{"formula": "Mo adsorbed on free-standing single-layer 2H-WSe₂", "xc": "HSE06 hybrid DFT", "remark": "the same atoms are lower as another defect; such values missed their lab check", "transition level above valence band (+1/0) [eV]": 0.97, "transition level below conduction band (+1/0) [eV]": 1.10, "transition level relative to the vacuum level (+1/0) [eV]": -4.50}
{"formula": "the gas-phase dissociative ionization e⁻ + BCl2(OiPr) → BCl2 + OiPr⁺ (rearranged) + 2 e⁻", "xc": "PBE0-D3(BJ)//ωB97X-D3(BJ)", "remark": "not checked against measurements", "thermochemical threshold energy at 0 K [eV]": 11.33}
{"formula": "SiH₃Br* → SiH₂Br* + H* on W(110)", "xc": "harmonic transition-state theory on r²SCAN+rVV10//rev-vdW-DF2", "remark": "the same calculation in rev-vdW-DF2 missed its lab check on barriers; it probably has a faster way to split", "log10 of the forward rate constant in s⁻¹ (200 °C)": 12.9, "log10 of the forward rate constant in s⁻¹ (300 °C)": 12.9, "log10 of the forward rate constant in s⁻¹ (400 °C)": 12.9, "log10 of the backward rate constant in s⁻¹ (300 °C, per site at unit coverages)": 8.9, "log10 of the reaction probability per collision from the gas (300 °C)": 0.0}
{"formula": "interstitial nitrogen within the layer of free-standing single-layer 2H-MoSe₂", "xc": "HSE06 hybrid DFT", "remark": "the same atoms are lower as another defect; the spin is unsure; such sites, shapes and spins missed their lab check", "net spin moment (charge -1) [μB]": 0.0}